First-principles data

a-InGaZnO4 (cooling rate 270 K/ps), In atom (bonded to 6 O at 2.08 to 2.53 Å), quenched structure 2, no defects; r2SCAN with semicore states (remark: such values missed their lab check, which had only other elements; a learned potential made the glass); ¹¹⁵In quadrupolar coupling constant C_Q: -243 MHz